Computed values

compound	symmetry	system	functional	remark	result	measured
stannite CuZn2InS4	-	temperature: 300, mass of: S, mass: 12.0	Boltzmann equation in r2SCAN, with S's mass set to 12	-	mean lattice thermal conductivity at 300 K by the Boltzmann equation in r2SCAN, with one element's mass changed 15.12 W/(m K); lattice thermal conductivity in its best direction at 300 K by the Boltzmann equation in r2SCAN, with one element's mass changed 15.40 W/(m K); lattice thermal conductivity in its worst direction at 300 K by the Boltzmann equation in r2SCAN, with one element's mass changed 14.57 W/(m K); ratio of the best direction's lattice thermal conductivity to the worst's at 300 K by the Boltzmann equation in r2SCAN, with one element's mass changed 1.06; mean lattice thermal conductivity with one isotope of each element at 300 K by the Boltzmann equation in r2SCAN, with one element's mass changed 15.44 W/(m K); mean width of the phonons, as a share of their frequency, at 300 K by the Boltzmann equation in r2SCAN, with one element's mass changed 1.31 %	-
Sm4N2S3	#12	-	r²SCAN	-	shear modulus 43 GPa; Young's modulus 109 GPa	-
Sc2Sn2O7	#14	-	r²SCAN	without LO-TO splitting	top optical phonon 970 cm-1	-
Cd3ZnSe4	P-43m	-	HSE	-	calculated least direct gap 1.63 eV; calculated band gap with spin-orbit coupling 1.49 eV; density 5.43 g/cm³; energy above competing phases 9 meV/atom	-
NbCuSi	#62	-	r²SCAN	-	volume 13.9 Å³/atom	-
CaWO4	I41/a	temperature: 300	HSE	-	lattice thermal conductivity in its best direction at 300 K by the Boltzmann equation in HSE06 2.41 W/(m K); mean lattice thermal conductivity with one isotope of each element at 300 K by the Boltzmann equation in HSE06 2.38 W/(m K); share of the heat-carrying phonons' scattering that is by four-phonon collisions at 300 K by the Boltzmann equation in HSE06 5.9 %; free path beyond which half of the heat is carried at 300 K by the Boltzmann equation in HSE06 7.6 nm; lattice thermal conductivity along a at 300 K by the Boltzmann equation in HSE06 2.41 W/(m K); lattice thermal conductivity along b at 300 K by the Boltzmann equation in HSE06 2.41 W/(m K)	thermal conductivity 4.6 W/(m K) (single crystal)
Ti3ON	#12	-	r2SCAN, intrinsic part, bands filled at 300 K	-	spin Hall conductivity in r2SCAN -87 ħ/e S/cm; spin Hall conductivity in r2SCAN with the spin along its own flow 39 ħ/e S/cm	-
Ga4Cr2O9	#165	-	HSE	-	calculated least direct gap 5.05 eV; calculated band gap with spin-orbit coupling 4.91 eV	-